First-principles data

Within r²SCAN, oxygen substituting for arsenic neighboring carbon substituting for arsenic in B3 aluminium arsenide (charge 0, Cs symmetry, local vibrational mode: the 7th highest of 12 found about its light atoms, in a phonon gap) (remark: its lab check passed, but had no case like this; further local modes may be missing) is found to have a harmonic wavenumber of 267 cm-1.
Within rev-vdW-DF2, the band of the symmetric C-H stretch of CH2 bonded to C and N (one mode per cell) at the reacting site after the step (O)2Hf(NEtMe)2* + H2O → (O)2Hf(NEtMe)(OH)* + HNEtMe (earlier: Hf(NEtMe)4 binds at O-H and loses NEtMe as HNEtMe, then the grafted group loses NEtMe as HNEtMe to another O-H) on amorphous SiO2 slab bearing 4.1 OH per square nanometer of surface (1.5 nm² supercell) (remark: such values missed their lab check in r2SCAN+rVV10; one small patch, and a learned potential made the glass; the product may have lower forms) is found to have a harmonic wavenumber of 2895 cm-1.
Within rev-vdW-DF2, the band of the skeletal bend at CH bonded to two C and Ru (mixed with the bend of CH bonded to two C and Ru; the highest in wavenumber of 4 such; 2 modes per cell) at the reacting site after the step RuCp2 → C10H9Ru* + H* (RuCp2 dissociates at a C-H bond of a ring) on bare ruthenium (0001) substrate (1.0 nm² supercell) (remark: such values missed their lab check in r2SCAN+rVV10; the product may have lower forms) is found to have a harmonic wavenumber (intensity-weighted mean) of 815 cm-1.
Within r²SCAN, B on Al's site next to Zr on Al's site in wurtzite AlN (P63mc) (charge +1, C1 symmetry, further mode above the host's phonon bands: the only one calculated, largest on an N with 4 Al as neighbours) (remark: the structure may be metastable in r2SCAN; the defect has a further local mode, which wasn't calculated) is found to have a harmonic wavenumber of 944 cm-1.